When La3Cu3Bi4 (I-43d) is calculated with r2SCAN with spin-orbit coupling, the energy gap from the r2SCAN meta-GGA with spin-orbit interaction is 0.24 eV.